First-principles data

Q: What does ωB97X-D3(BJ) give for MoH(O)₂Cl + H₂ → MoH₂(O)₂ + HCl (gas-phase protonolysis)?
A: The Mo-Cl distance (reacting bond in the first reactant) is 2.24 Å, the Mo-Cl Mayer bond order (reacting bond in the first reactant) is 1.00, the Hirshfeld charge on the Mo in the first reactant is 0.86 e, the H-H distance (reacting bond in the second reactant) is 0.76 Å and the H-H Mayer bond order (reacting bond in the second reactant) is 1.00.

Q: What does ωB97X-D3(BJ) give for the reactant complex of the gas-phase ligand exchange MoHCl3 + AlH3 → MoH2Cl2 + AlH2Cl (triplet)?
A: The Mo-Cl distance (bond that the reaction breaks) is 2.24 Å, the Mo-Cl Mayer bond order (bond that the reaction breaks) is 1.15, the Al-H distance (bond that the reaction breaks) is 1.69 Å, the Al-H Mayer bond order (bond that the reaction breaks) is 0.49, the Mo-H distance (bond that the reaction forms) is 1.85 Å and the Mo-H Mayer bond order (bond that the reaction forms) is 0.44.